Computed values

compound, symmetry, functional, formation energy [eV per atom], expt.
La3Mg3Ni2Zn, "P-62m, hexagonal", DFT (r2SCAN), -0.23, -
Al4GeAs4O18, "Cmm2, orthorhombic", DFT (r2SCAN), -2.12, -
AlB2-type zirconium diboride, "P6/mmm, hexagonal", r2SCAN+rVV10, -1.08, formation enthalpy -326.6 kJ/mol (AlB2 type (C32))
Sr2MnRhSi2, "P-4m2, tetragonal", DFT (r2SCAN), -0.59, -
K2SrBr3Cl, "P-4, tetragonal", DFT (r2SCAN), -2.24, -
LuScV2O8, I-4m2, DFT (r2SCAN), -3.19, -
HfCu4In, "R-3m, rhombohedral", DFT (r2SCAN), -0.14, -
SrSnS2, "P2_1/c, monoclinic", r2SCAN+rVV10, -1.51, -
cadmium metaborate, "P6_3, hexagonal", DFT (r2SCAN), -2.25, -
BaGdSb, I4/mmm, DFT-PBE, -0.88, -
ordered Ni3SnGe0.5Si0.5, "P-6m2, hexagonal", DFT-PBEsol, -0.39, -
Ag2WTe4, "I-42m, tetragonal", r2SCAN+rVV10, 0.03, -